With DFT-HSE06, we obtain for Hf2ZrNi3PdAs4 in Cm, no. 8 a calculated energy gap of 0.61 eV.
Calculations on a ScAuSi(11-20) slab in P-6m2, no. 187 (4.2 Å film) with DFT-r2SCAN yield a mean nearest-neighbor separation of 2.615 Å, a vertical distance between the film's topmost and bottommost nuclei of 2.236 Å and a closest atom–atom distance of 2.537 Å.
With DFT-r2SCAN, we obtain for Sc2Ga4AlInO12 in C2, no. 5 a mean interatomic distance between aluminum and its 6 nearest neighbouring atoms of 1.966 Å and a mean interatomic distance between indium and its 6 nearest neighbouring atoms of 2.160 Å.
With DFT-HSE06, we obtain for Ir substituting for Pt in PtNiCu2Al6 in Cm (1 in 4) a density of states within about 0.4 eV of the Fermi energy of 0.182 states/eV per atom.
Calculations on a scandium dopant on a titanium site in TiRuAl2 in F-43m, no. 216 (1 in 16) with DFT-HSE06 yield a calculated widest gap in the density of states around E_F of 0.774 eV and a calculated energy gap between occupied and unoccupied states of 0.000 eV.
With SevenNet-l3i5 (machine-learned potential), we obtain for a neutral palladium vacancy (site 2 of 5) in ZrTiPd14 in P4/mmm, no. 123 (32-atom cell, from the pure elements) a formation enthalpy of 0.78 eV.
With DFT-r2SCAN, we obtain for LuScO3 in Pnma a calculated minimum vertical band gap of 5.220 eV.
Calculations on a SbVO4(001) slab in P2_1/c, no. 14 (7.7 Å film) with HISS (remark: not the ground state) yield a total magnetic moment per atom of 0.11 Bohr magnetons per atom.
Calculations on a cadmium dopant on a gallium site (site 4 of 6) in Ga3P2As in P3m1, no. 156 (1 in 18) with DFT-PBEsol yield a ΔE_sub of 1.14 eV.
Calculations on Ca2RuAlO6 in Fm-3m with DFT-HSE06 (remark: not the ground state) yield a Hill shear modulus of 111.7 GPa, an E_VRH of 281.2 GPa, a C11 of 344.7 GPa, a C12 of 119.9 GPa, a C44 of 111.2 GPa and a maximum spin magnetic moment on a single atom of 1.779 μB.
Calculations on YIrSi3 in I4mm with DFT-PBEsol yield a formation energy per atom of -0.85 eV atom⁻¹.
With TPSS, we obtain for Pb substituting for Al in Al in I4/mmm (1 in 36) (remark: doubtful: it includes the strain energy of another functional's geometry) a ΔE_sub of 1.60 eV.